DFT results

Formula, Space group, System, Theory, Remark, Result
gas-phase reaction Zr(SiH3)Cl3 → ZrCl3 + SiH3, -, -, a collision-limit estimate on ωB97M(2)//PBE0-D3(BJ), not checked against measurements, upper bound on log10(k∞/s⁻¹) at 200 °C -7.1; upper bound on log10(k∞/s⁻¹) at 300 °C -2.7; upper bound on log10(k∞/s⁻¹) at 400 °C 0.3
Si(111) with every top Si atom bearing a single H, -, "etch step (*Si)GeI3 + HF(g) → *SiH + GeI3F(g) (HF breaking the last Ge-Si back bond), cell area 1.15 nm²", HSE06-D3(BJ)//r2SCAN+rVV10 with a ωB97M-V cluster correction, not checked against measurements, "adsorption energy of the unreacted molecule (negative = exothermic) -0.21 eV; ΔE_rxn (separated reactants → separated products) 0.50 eV; reaction energy from the separated reactants to the adsorbed products, before desorption 0.01 eV; ΔE_des of the gaseous product 0.50 eV"
polar orthorhombic (Pca21) Hf0.5Zr0.5O2 with Te on 12.5% of the cation sites, -, "stress-free, one quasi-random Hf14Zr14Te4O64 cell, uniform polarization reversal with the polar and spacer layers swapping roles", HSE06 on r2SCAN+rVV10 geometries, "not checked against measurements; may be too low, as this method's own top may lie elsewhere; another path to the same state is lower", switching barrier Eb 55.6 meV per formula unit
subsurface interstitial O under the ferromagnetic Co(0001) surface, -, "2.1 O atoms/nm², most stable site 2.15 to 4.3 Å deep", r2SCAN+rVV10 on rescaled rev-vdW-DF2 geometries, the same calculation in rev-vdW-DF2 missed its lab check on pure metals, "absorption energy (O referenced to gas-phase H₂O − H₂, negative = exothermic) 2.09 eV; E − E(O on surface) 2.46 eV"
an N dangling bond (backed by three Ga) near the interface of Si3N4 on the polar faces of GaN, -, "0.9 Å into the GaN from interface 2, the N face, (000-1), of GaN against Si3N4, total charge 0, reaction: N-H → bare N + H on a nearby anion", HSE06 + transition-state theory with a kT/h prefactor, one path at one site in one model; not checked against measurements, "order of magnitude, log10(k/s⁻¹), of the forward rate with zero-point vibrational energy correction at 125 °C 8.6; order of magnitude, log10(k/s⁻¹), of the forward rate with zero-point vibrational energy correction at 400 °C 10.6; zero-point-corrected log10 of the reverse reaction rate in s⁻¹ at 125 °C 10.3; zero-point-corrected log10 of the reverse reaction rate in s⁻¹ at 400 °C 11.6"
C, Fd-3m, "Re on C's site, charge -1", r2SCAN, -, nearest-neighbor Re–C distance (4 C atoms) 1.84 angstrom; harmonic rhenium–carbon stretch constant for the 4 closest carbon atoms 35.2 eV/Å²
"fully oxygen-covered TiN(111), with the O adatoms extending the N sublattice and a third of them carrying H", -, "Zr atom (bonded to 4 Cl, and to O of the surface) of intact adsorbed ZrCl4, adsorbate coverage of 1.08 per nm²", RPBE ΔSCF on r2SCAN+rVV10 geometries, not checked against measurements; an idealized termination; less sure for a transition metal in a compound, "Zr 3d5/2 chemical shift from zirconium bonded to 4 Cl in the free ZrCl₄ molecule, vacuum-referenced by adding the adsorbate-free surface's work function -4.25 eV"
gaseous MgI2⁺, -, "doublet, cation of: magnesium diiodide", ωB97X-D3(BJ), -, Mg partial atomic charge (Hirshfeld) 0.85 e; per-atom I Hirshfeld charge 0.08 e; net Hirshfeld spin population at the Mg site 0.00; Hirshfeld spin on each I 0.50
bare (111) face of copper, -, "reaction Hf(NMe2)4 → Hf(NMe2)3* + NMe2* (Hf(NMe2)4 = tetrakis(dimethylamido)hafnium) at a full inhibitor layer of diethyl sulfide (bound by Et2S → C4H9S* + ½ H2; 2.7 per nm²), less one molecule per cell,, 1.48 nm² slab cell, gas phase at 10 Pa", transition-state theory on r2SCAN+rVV10, "not checked against measurements; an unconfirmed saddle; the inhibitors move aside, over an unknown barrier; the product can fall back, so it assumes a further step that takes 1 s; with estimated vibrations", "base-10 logarithm of the per-site net rate in s⁻¹ at 150 °C, assuming no competing reactions -14.8; base-10 logarithm of the per-site net rate in s⁻¹ at 250 °C, assuming no competing reactions -15.5; base-10 logarithm of the per-site net rate in s⁻¹ at 350 °C, assuming no competing reactions -16.0"
gas-phase dissociative electron attachment e⁻ + PCl2(NHtBu) → PCl2 + NHtBu⁻, -, -, PBE0-D3(BJ)//ωB97X-D3(BJ), not checked against measurements, thermochemical threshold at 0 K 2.57 eV
"amorphous mixed oxide of indium, gallium and zinc in the atomic proportions 3:1:2", -, "O atom (neighbours Zn at 1.95 Å (which has 4 O), Zn at 2.00 Å (4 O), In at 2.14 Å (3 O), In at 2.25 Å (6 O); 3.32 Å from the defect) at an O vacancy (charge +1; the missing O was bonded to 1 In, 1 Ga and 2 Zn; nearest metals In at 1.8 Å, Zn at 2.2 Å, Zn at 2.6 Å, Ga at 3.0 Å and Ga at 3.6 Å)", r2SCAN, not checked against measurements; a learned potential made the glass; this form is never the stable one in HSE06, ¹⁷O Fermi contact term -43.3 MHz; smallest-magnitude principal value of the ¹⁷O hyperfine tensor -33.1 MHz; principal ¹⁷O hyperfine coupling constant of intermediate magnitude -33.3 MHz; largest-magnitude principal value of the ¹⁷O hyperfine tensor -63.5 MHz
polar Pca2₁ Hf₀.₅Zr₀.₅O₂ containing Zn on 3.12% of cation sites together with compensating O-site vacancies on 1.56% of O sites, -, "stress-free, Zr₁₆Hf₁₅ZnO₆₃ SQS supercell, one configuration", r2SCAN+rVV10, -, "εr^S (static, mean) 23.0; clamped static relative permittivity along a (long axis) 19.9; constant-strain static dielectric constant, b-axis component 24.4; κ along the polar axis c (static, fixed strain) 24.9"
cleavage of a bond to H in SiH₂N(C(CH₃)(NCH₃))(CH₃)* forming SiHN(C(CH₃)(NCH₃))(CH₃)* and H* on NiSi(111) terminated by a mixed Ni/Si layer, -, -, optB88-vdW//rev-vdW-DF2, not checked against measurements; the surface itself rearranges, ΔrE for separately adsorbed species -0.23 eV
"cleavage of hydrogen from surface-bound CH₂C(CH)NCH, with CHC(CH)NCH and H both staying adsorbed, on CoSi₂(111) terminated by silicon", -, -, r2SCAN+rVV10//rev-vdW-DF2, the same calculation in rev-vdW-DF2 missed its lab check, "ETS − EIS, with the adsorbed reactant as initial state 0.91 eV"
amorphous Ga-Zn-O with Ga:Zn = 5:1, -, "Ga atom (bonded to 4 O; 3.81 Å from the defect) at interstitial H (charge -1; as a hydroxyl; nearest metals Ga at 2.6 Å, Zn at 2.7 Å, Ga at 3.1 Å, Ga at 3.2 Å and Ga at 3.3 Å)", HSE06 on r2SCAN geometries, "such values missed their lab check; a learned potential made the glass; metals trap two of the electrons, and in HSE06 such forms are almost never as stable as charge +1; includes a lasting rearrangement of the glass", ⁷¹Ga quadrupolar coupling constant C_Q 15.0 MHz
CaTiO₃ with the perovskite structure, -, "(001) film at -1% biaxial strain, space group Pm, pseudocubic axes a ≤ b, single domain at 0 K and fixed strain", r2SCAN+rVV10 with PBEsol's Born charges and ε∞, "this method missed its lab check; functionals disagree on whether it's polar; seems to include a switch that may be irreversible; the cell is polar, so this may be a frozen ferroelectric's response; r2SCAN+rVV10 overestimates undoped CaTiO3's permittivity", relative permittivity normal to the film between −1 and +1 MV/cm 237; out-of-plane induced polarization at 1 MV/cm (stiffer sense) 10.13 μC/cm²; energy-storage density W at 1 MV/cm normal to the film in the stiffer sense 4.05 J/cm³
amorphous HfO₂ with 6.7 OH/nm², -, "(cyclopentadienyl)tris(dimethylamido)hafnium adsorbed on a full inhibitor layer of hexanethiol (bound by HexSH + OH* → C6H13S* + H2O; 4.2 per nm²), supercell area of 1.19 nm²", transition-state theory on HSE06-D3(BJ)//r2SCAN+rVV10, not checked against measurements; one patch of a glass that a learned potential made; with estimated vibrations, common logarithm of k_des in s⁻¹ for the molecularly adsorbed species leaving intact at 150 °C 11.9
"amorphous mixed oxide of indium, gallium and zinc in the atomic proportions 1:3:6", -, "O atom (bonded to 1 Ga and 2 Zn; 2.67 Å from the defect) at interstitial H (charge -1; as a hydroxyl; nearest metals Zn at 2.4 Å, Zn at 2.5 Å, Zn at 2.6 Å, Ga at 2.6 Å and Zn at 3.0 Å)", r2SCAN, "such values missed their lab check; a learned potential made the glass; metals trap two of the electrons, and in HSE06 such forms are almost never as stable as charge +1; includes a lasting rearrangement of the glass", NQCC C_Q for ¹⁷O -4.08 MHz; asymmetry parameter η of the electric field gradient tensor 0.83
Au, "Fm-3m, cubic", "freestanding [110]-oriented nanowire, 1.52 nm in diameter,, longitudinal transport at 300 K, 30 atoms per period", r2SCAN, not checked against measurements, "ballistic Landauer conductance 21.1 G₀; ballistic conductance per unit area 0.907 ×10¹⁵ S/m²; ballistic G/A as a fraction of the bulk value 1.00; relative conductivity σ/σ_bulk (constant-τ approximation, same τ for both) 0.896"
"(benzene)(1,3-cyclohexadiene)ruthenium adsorbed on β-Si3N4(0001) with 6.0 NH2 and 6.0 NH per nm²", -, "coverage 0.67 per nm², intact", r2SCAN+rVV10, not checked against measurements, ΔE_ads (negative means binding) -0.68 eV
"cleavage of hydrogen from surface-bound CH₂OH, with HCHO and H both staying adsorbed, on Mo₅Si₃(110) terminated by silicon", -, -, harmonic transition-state theory on r2SCAN+rVV10//rev-vdW-DF2, the same calculation in rev-vdW-DF2 missed its lab check on barriers, "log10 kf(200 °C) in s⁻¹ 5.9; log10 kf(300 °C) in s⁻¹ 7.1; log10 kf(400 °C) in s⁻¹ 8.0; log10(k_rev/s⁻¹) at 300 °C, per site at unit coverages -2.4"
adsorption of TiCl₄ on fluorinated anatase TiO₂(101) bearing 5.2 terminal and 5.2 bridging F per nm², -, "non-dissociative adsorption, θ = 0.86 nm⁻²", r2SCAN+rVV10, not checked against measurements, ΔE_ads (negative means binding) -0.39 eV
a-AlOF, -, "reaction Al* + 3 F* + 2 HBr(g) → Al vacancy + AlFBr2(g) + 2 HF(g) at a top Al atom (originally bonded to 4 F and 2 O), for a reconstructed variant of the surface, lateral cell area 1.39 nm²", ωB97M-V//r2SCAN+rVV10, r2SCAN+rVV10 missed its lab check on which materials etch; one site of one small amorphous model, ΔE_rxn per atom removed (overall reaction) 5.83 eV
dissociative electron attachment to gas-phase POI₂ yielding POI⁻ + I, -, -, ωB97M-V//ωB97X-D3(BJ), not checked against measurements, thermochemical threshold at 0 K -1.26 eV